Simulation summary

* m-HfO2, gold replacing hafnium, net spin 1 μB at charge -2 and 0 μB at charge -3: DFT-HSE06 (remark: it has rearranged away from the named sites; such energies were too low in their lab check) vertical emission energy for radiative capture of an electron by the defect in charge state -2 0.50 eV, vertical absorption energy for exciting an electron from the defect at charge -3 to the conduction band 4.27 eV
* β-Ga2O3 (space group C2/m), carbon replacing oxygen, on the O site with 3 Ga neighbours at a mean 1.87 Å, net spin 1 μB at charge +1 and 0 μB at charge 0: DD-r²SCAN (remark: one charge is never the lowest (negative U); the host also self-traps holes; such values missed their lab check) vertical emission energy for radiative hole capture at charge state 0 1.30 eV, vertical photoionisation energy for hole release from charge state +1 4.31 eV
* β-Si3N4 (space group P6_3/m), germanium replacing silicon paired with a nitrogen monovacancy, on the N site with 3 Si neighbours at a mean 1.73 Å, net spin 0 μB at charge +1 and 1 μB at charge 0, in a metastable form at charge +1: HISS (remark: such values missed their lab check) vertical emission energy for radiative capture of an electron by the defect in charge state +1 2.03 eV, vertical absorption energy for exciting an electron from the defect at charge 0 to the conduction band 4.54 eV, vertical emission energy for radiative hole capture at charge state 0 2.08 eV, vertical photoionisation energy for hole release from charge state +1 4.59 eV
* 4H-SiC, rhodium interstitial defect, net spin 2 μB at charge +1 and 1 μB at charge 0, in a metastable form at charge 0: DD-r²SCAN (remark: the spin is unsure; such values missed their lab check) vertical emission energy for radiative capture of an electron by the defect in charge state +1 0.63 eV, vertical absorption energy for exciting an electron from the defect at charge 0 to the conduction band 2.79 eV, vertical emission energy for radiative hole capture at charge state 0 0.71 eV, vertical photoionisation energy for hole release from charge state +1 2.87 eV
* Ga1 In1 O4 Zn1 (space group P2/m), nitrogen interstitial defect, with its cations ordered, net spin 1 μB at charge +2 and 2 μB at charge +1, in a metastable form at charge +2: DD-r²SCAN (remark: one charge is never the lowest (negative U); such values missed their lab check) vertical emission energy for radiative capture of an electron by the defect in charge state +2 1.00 eV, vertical photoionisation energy for hole release from charge state +2 3.09 eV
* ordered Hf0.5Zr0.5O2 (space group Pc), oxygen monovacancy, on the O site with 2 Hf + 2 Zr neighbours at a mean 2.19 Å, net spin 1 μB at charge -1 and 0 μB at charge -2: DD-r²SCAN (remark: the host also self-traps holes; such values missed their lab check) vertical emission energy for radiative hole capture at charge state -2 4.94 eV
* diamond cubic Si (space group Fd-3m), Mn on Si's site, net spin 3 μB at charge 0 and 4 μB at charge -1: DFT-HSE06 (remark: may be a broken-symmetry spin state; such energies were too low in their lab check) vertical emission energy for radiative capture of an electron by the defect in charge state 0 0.42 eV, vertical absorption energy for exciting an electron from the defect at charge -1 to the conduction band 0.63 eV, vertical emission energy for radiative hole capture at charge state -1 0.52 eV, vertical photoionisation energy for hole release from charge state 0 0.72 eV